Calculated properties

When trigonal Na2BaMgPNO8 in P3 (+3.6% [11-20] uniaxial strain, lateral dimensions fixed) is calculated with rev-vdW-DF2 (remark: doubtful), the hole effective mass (harmonic mean over directions) is 3.593 m_e.

When tetragonal cesium calcium chloride (Cs3Ca2Cl7) in I4/mmm (with the lattice vectors of Rb3Ca2Cl7) is calculated with mBJ (remark: doubtful), the hole effective mass (harmonic mean over directions) is 3.073 m_e.

When monoclinic ordered Hf0.5Zr0.25Ti0.25O2 in Cm is calculated with DFT-PBEsol, the hole effective mass (harmonic mean over directions) is 2.905 m_e.

When BeCdSeS in Pmm2 is calculated with DFT (LDA), the hole effective mass (harmonic mean over directions) is 0.333 m_e.

We ran rev-vdW-DF2 on orthorhombic sodium metathioborate in Pmc21 (remark: doubtful) and found that its hole effective mass (harmonic mean over directions) is 0.661 m_e.

We ran DFT-PBEsol on rhombohedral yttrium scandium gallium nitride (YSc3Ga3N7) in R3m and found that its hole effective mass (harmonic mean over directions) is 0.570 m_e.

When trigonal K1.5Na0.5SeO4 (+3% [1-100] uniaxial strain, lateral dimensions fixed) is calculated with DFT-PBEsol (remark: doubtful), the hole effective mass (harmonic mean over directions) is 5.021 m_e.

We ran revPBE+D3(BJ) on orthorhombic ordered Cs0.5K0.5Cl in Cmcm and found that its hole effective mass (harmonic mean over directions) is 3.000 m_e.

We ran DFT-PBE on rhombohedral tin hafnium nitride (SnHf5N8) in R-3m (-2% (0001) biaxial strain) and found that its hole effective mass (harmonic mean over directions) is 0.631 m_e, its strain energy is 13.63 meV per atom and its avg. in-plane stress (+ = tension) is -8.190 GPa.

We ran DFT-r2SCAN on monoclinic Li4Nb3Mn3Te2O16 in Cm (+2.4% [010] uniaxial strain, lateral dimensions fixed) (remark: not the ground state; doubtful) and found that its hole effective mass (harmonic mean over directions) is 5.625 m_e.

We ran DFT-r2SCAN on Ba3GaPO7 in P63mc (remark: doubtful) and found that its hole effective mass (harmonic mean over directions) is 1.903 m_e.

When monoclinic lanthanum scandium aluminum oxide (La2ScAlO6) in C2/m (with the lattice vectors of La2LuAlO6) is calculated with DFT-r2SCAN, the hole effective mass (harmonic mean over directions) is 1.445 m_e.

When tetragonal Ag8O3S in P-42m is calculated with DFT-PBE (remark: doubtful: the gap is so narrow that the bands may be inverted), the hole effective mass (harmonic mean over directions) is 0.461 m_e.

When tetragonal ordered GaP0.5As0.5 in P-4m2 (+1% (100) biaxial strain) is calculated with PW91, the hole effective mass (harmonic mean over directions) is 0.093 m_e, the strain energy is 2.349 meV per atom and the avg. in-plane stress (+ = tension) is 1.511 GPa.

We ran DFT-PBEsol on a sheet of AlN and found that its hole effective mass (harmonic mean over directions) is 1.477 m_e.

We ran GFN1-xTB (tight binding) on rhombohedral AlB5N6 in R32 (under uniaxial strain of -1.6% in the [11-20] direction) (remark: doubtful: it relaxed to a cell whose proportions differ from the given one's by over 8%) and found that its hole effective mass (harmonic mean over directions) is 3.072 m_e, its strain energy is -11.83 meV per atom and its uniaxial tensile stress (negative in compression) is 0.946 GPa.

When rhombohedral zinc telluride in R3m is calculated with DFT-PBEsol, the hole effective mass (harmonic mean over directions) is 0.198 m_e. When ZnTe (F-43m) is measured, the hole mass is 0.6 m_e (300 K).

When monoclinic Ga3Al2BN6 in Cm (under an applied pressure of 4 GPa) is calculated with DFT (LDA), the hole effective mass (harmonic mean over directions) is 0.788 m_e.

We ran DFT (LDA) on monoclinic ordered Zr0.5Ti0.5O2 in Cm (+1% (001) biaxial strain) and found that its hole effective mass (harmonic mean over directions) is 1.551 m_e.

We ran mBJ on monoclinic scandium lutetium oxide (ScLuO3) in C2/m and found that its hole effective mass (harmonic mean over directions) is 1.944 m_e.

We ran DFT-PBE on rhombohedral manganese zirconium oxide (MnZrO3) in R3c ((0001) biaxial strain, ε_∥ = -3%, ε_⊥ = 0) (remark: doubtful) and found that its hole effective mass (harmonic mean over directions) is 6.960 m_e.

We ran DFT-PBE on LaYGa2O6 in R32 (at 10 GPa) and found that its hole effective mass (harmonic mean over directions) is 1.614 m_e.

We ran DFT-PBE on beta-quartz germanium dioxide in P6222 (under an applied pressure of 12 GPa) and found that its hole effective mass (harmonic mean over directions) is 2.541 m_e.

We ran rev-vdW-DF2 on orthorhombic MnHfO2Br2 in Pmm2 (under uniaxial strain of +3.6% in the [010] direction) (remark: doubtful) and found that its hole effective mass (harmonic mean over directions) is 1.887 m_e.

When tetragonal gold(I) bromide in P42/ncm ((001) biaxial strain, ε_∥ = +2.4%, ε_⊥ = 0) is calculated with DFT (LDA), the hole effective mass (harmonic mean over directions) is 0.658 m_e.

We ran WC on SrCaO2 in P-6m2 (+2% uniaxial strain along [1-100], other dimensions held) and found that its hole effective mass (harmonic mean over directions) is 0.801 m_e.

We ran DFT-PBEsol on monoclinic NaMgBO3 in C2/c (remark: doubtful) and found that its hole effective mass (harmonic mean over directions) is 1.601 m_e.

When monoclinic sodium magnesium aluminum sulfide (NaMgAlS3) in C2/c is calculated with DFT-r2SCAN (remark: doubtful), the hole effective mass (harmonic mean over directions) is 1.146 m_e.

We ran rev-vdW-DF2 on PtP2SnSe6 in C2 (-1% uniaxial strain along [001]) and found that its hole effective mass (harmonic mean over directions) is 1.766 m_e, its strain energy is 0.273 meV per atom and its uniaxial tensile stress (negative in compression) is -0.286 GPa.

We ran DFT-PBE on orthorhombic lithium tin carbide (Li3SnC2) in Imm2 (remark: doubtful: the gap is so narrow that the bands may be inverted) and found that its hole effective mass (harmonic mean over directions) is 0.935 m_e.

When tetragonal calcium titanate in P4mm is calculated with PBE+SOC (remark: doubtful), the hole effective mass (harmonic mean over directions) is 1.508 m_e.

When monoclinic PbCdS2O6 in Pm (+1.5% (001) biaxial strain) is calculated with DFT-PBEsol, the hole effective mass (harmonic mean over directions) is 1.504 m_e, the strain energy is 1.225 meV per atom and the avg. in-plane stress (+ = tension) is 1.185 GPa.